Computed values

DFT-r2SCAN gives a C dangling bond (backed by three Si, a C adatom over a second-layer C) with added SH near the interface of SiO2 on the polar faces of 4H-SiC (0.4 Å into the amorphous SiO2 from interface 1, the Si face, (0001), of 4H-SiC against SiO2) (remark: one site in one model; the site was built around H, so may be tight; a lower structure may be missing; the passivant also bonds to other atoms; the defect moves or rebonds away from this site; not checked against measurements) a passivation reaction energy (negative if exothermic) exchanging atoms with orthorhombic S8 and H2 molecules (Fermi level at mid-gap of 4H-SiC) of -0.64 eV and a passivation energy using H$_2$S, liberating 1/2 H$_2$, negative when exothermic, with E$_F$ at gap centre of 4H-SiC of -0.36 eV.